CsPSSe2 (Immm), [100] axis strained uniaxially by +0.8%
functional: r2SCAN
lowest optical phonon frequency at Γ (imaginary shown as negative): 28.17 cm⁻¹

V2GaC (vanadium gallium carbide) (R3m)
functional: PET-OMat-S (machine-learned potential)
lowest optical phonon frequency at Γ (imaginary shown as negative): 127.9 cm⁻¹

Sr-Ca-Au-Zn compound SrCaAu2Zn (Imm2)
functional: r2SCAN
lowest optical phonon frequency at Γ (imaginary shown as negative): 53.92 cm⁻¹

Ti-Rh-Cu-Sn compound TiRhCuSn (F-43m)
functional: PBEsol
lowest optical phonon frequency at Γ (imaginary shown as negative): 108.4 cm⁻¹

In3GaAl2N6 (indium gallium aluminum nitride) (P3m1), +2.4% equibiaxial strain in (0001)
functional: PBEsol
lowest optical phonon frequency at Γ (imaginary shown as negative): 56.19 cm⁻¹

Ba3Mg2As4 (barium magnesium arsenide) (C2/m)
functional: PET-OMAD-S+D3(BJ) (machine-learned potential)
lowest optical phonon frequency at Γ (imaginary shown as negative): 70.19 cm⁻¹

ScRu3C (scandium ruthenium carbide) (Pm-3m)
functional: MACE-MPA-0 (machine-learned potential)
lowest optical phonon frequency at Γ (imaginary shown as negative): 113.4 cm⁻¹

Ga7P4N3 (R3m)
functional: PET-OMat-S (machine-learned potential)
lowest optical phonon frequency at Γ (imaginary shown as negative): 46.56 cm⁻¹

HfWMo2S8 (hafnium tungsten molybdenum sulfide) (C2)
functional: rVV10
lowest optical phonon frequency at Γ (imaginary shown as negative): 96.93 cm⁻¹

SnHgCu2Se2Te2 (Fmm2)
functional: optB88-vdW
lowest optical phonon frequency at Γ (imaginary shown as negative): 23.59 cm⁻¹

Zn3Hg2S4Se (R3m)
functional: r2SCAN
lowest optical phonon frequency at Γ (imaginary shown as negative): 16.39 cm⁻¹

LiNaTeO4 (I-4)
functional: PBEsol+D3
remark: doubtful: it relaxed to a cell whose proportions differ from the given one's by over 8%
lowest optical phonon frequency at Γ (imaginary shown as negative): 138.5 cm⁻¹

ringwoodite (Mg2SiO4)
functional: PBEsol
lowest optical phonon frequency at Γ (imaginary shown as negative): 201.7 cm⁻¹
mean κ_lat (T = 300 K): 32.27 W/(m K)
mean κ_lat of the monoisotopic crystal at T = 300 K: 33.24 W/(m K)
observed: Mg2SiO4 (forsterite, Pnma): thermal conductivity = 3.35 W/(m K) (298 K, substrate ceramic)

Hf3ZrTi2N6 (hafnium zirconium titanium nitride) (P-6m2)
functional: MACE-MPA-0 (machine-learned potential)
lowest optical phonon frequency at Γ (imaginary shown as negative): 67.98 cm⁻¹

GaBrI2 (C2/m), at 1.5 GPa
functional: rVV10
lowest optical phonon frequency at Γ (imaginary shown as negative): 29.03 cm⁻¹

Cd6TiO8 (cadmium titanium oxide) (Fm-3m)
functional: SevenNet-0 (machine-learned potential)
lowest optical phonon frequency at Γ (imaginary shown as negative): 53.11 cm⁻¹

Ba-Ni-Cd compound Ba2NiCd (R3m)
functional: HSE06
lowest optical phonon frequency at Γ (imaginary shown as negative): 44.08 cm⁻¹

ZrTa2C3 (Immm)
functional: PBEsol
lowest optical phonon frequency at Γ (imaginary shown as negative): 129.1 cm⁻¹

HfNi2B2 (hafnium nickel boride) (I4/mmm)
functional: SevenNet-l3i5 (machine-learned potential)
lowest optical phonon frequency at Γ (imaginary shown as negative): 144.2 cm⁻¹

Mg-La compound Mg3La (Pm-3m)
functional: r2SCAN
lowest optical phonon frequency at Γ (imaginary shown as negative): 123.2 cm⁻¹

AlGa7As7Sb (R3m)
functional: r2SCAN
lowest optical phonon frequency at Γ (imaginary shown as negative): 30.36 cm⁻¹
mean κ_lat (T = 300 K): 24.53 W/(m K)
300 K lattice thermal conductivity (LTC) transverse to the c axis: 28.89 W/(m K)
c-axis lattice thermal conductivity at 300 K: 15.82 W/(m K)
mean κ_lat of the monoisotopic crystal at T = 300 K: 25.03 W/(m K)

VHf2S3Se3 (R3)
functional: rVV10
lowest optical phonon frequency at Γ (imaginary shown as negative): 57.76 cm⁻¹

CsFeF6 (cesium iron fluoride) (R-3m), using the FrFeF6 cell parameters
functional: B3LYP
lowest optical phonon frequency at Γ (imaginary shown as negative): 24.16 cm⁻¹

YLuTaAsO8 (I-4m2)
functional: PBEsol
lowest optical phonon frequency at Γ (imaginary shown as negative): 76.29 cm⁻¹
mean electronic dielectric constant ε_∞: 3.840
zero-frequency electronic refractive index (directional average): 1.960
Δn (n_e − n_o): 0.163

Zr2TaSi6 (zirconium tantalum silicide) (C222)
functional: PBEsol
lowest optical phonon frequency at Γ (imaginary shown as negative): 107.0 cm⁻¹
λ_ep: 0.280
average distance an electron travels between collisions at 300 K: 13.00 nm

GeMo3C3Sn (Amm2)
functional: PBEsol
lowest optical phonon frequency at Γ (imaginary shown as negative): 63.84 cm⁻¹

SrOCl (C2/m), using the CaOCl cell parameters
functional: rVV10
lowest optical phonon frequency at Γ (imaginary shown as negative): 87.31 cm⁻¹

Cs2SeI4 (I4/mmm)
functional: PBEsol
lowest optical phonon frequency at Γ (imaginary shown as negative): 14.38 cm⁻¹
mean electronic dielectric constant ε_∞: 4.055
zero-frequency electronic refractive index (directional average): 2.014

Sc2AlN3 (Immm), -1.5% uniaxial strain along [001]
functional: r2SCAN
lowest optical phonon frequency at Γ (imaginary shown as negative): -95.79 cm⁻¹

rhombohedral InSe, +2.25% [1-100]/[11-20] shear strain
functional: rVV10
lowest optical phonon frequency at Γ (imaginary shown as negative): 37.47 cm⁻¹

Ruddlesden-Popper SnBa2O4 (I4/mmm), -1.6% equibiaxial strain in (001)
functional: PBEsol
lowest optical phonon frequency at Γ (imaginary shown as negative): 91.56 cm⁻¹
mean electronic dielectric constant ε_∞: 4.388
zero-frequency electronic refractive index (directional average): 2.095
Δn (n_e − n_o): 0.034

Li2H4O2BrI (Pmm2), +1% [001] uniaxial strain, lateral dimensions fixed
functional: LDA
lowest optical phonon frequency at Γ (imaginary shown as negative): 47.20 cm⁻¹
mean electronic dielectric constant ε_∞: 3.396
zero-frequency electronic refractive index (directional average): 1.843